Compound & Case & Method & Remark & ∫(ρ↑ − ρ↓) dV over the atom's Voronoi cell [electrons] \\
\hline
monoclinic HfO₂ & La-Nb pair (La_Hf–Nb_Hf), charge +2, spin 1, about C1 symmetry, nucleus: Hf with 7 O at 2.00 to 2.42 Å, 7.44 Å from the atom with the most spin & r2SCAN on HSE06 geometries & - & -0.013 \\
4H-SiC & Mg-Mg pair (Mg_Si–Mg_Si), 4H polytype, charge 0, spin 2, on the hexagonal site of Si and the quasi-cubic site of Si, about C1 symmetry, nucleus: Si with 4 C at 1.82 to 1.89 Å, 1.82 Å from the atom with the most spin & DD-PBE0 on HSE06 geometries & a state with opposed spins is lower; the ground state is unsure & 0.015 \\
Si-I & Au-Sn pair (Au_Si–Sn_Si), charge +1, spin 1, about C3v symmetry, nucleus: Si with 3 Si at 2.34 to 2.36 Å and 1 Au at 2.42 Å, 2.42 Å from the atom with the most spin, mean of 3 alike & PBEsol on HSE06 geometries & the ground state is unsure & 0.192 \\